Calculated properties

Q: What does GGA-PBE give for tetragonal BaTiO$_3$ (P4mm) (+3% biaxial strain in (110), no Poisson relaxation)?
A: The energy relative to the unstrained cell is 17.54 meV/atom and the mean in-plane stress, positive in tension is 6.725 GPa.

Q: What does GGA-PBE give for kesterite-type Cu$_2$ZnSnS$_4$ (ε_[001] = +0.5%, uniaxial)?
A: The energy relative to the unstrained cell is 0.079 meV/atom and the uniaxial stress, positive in tension is 0.248 GPa.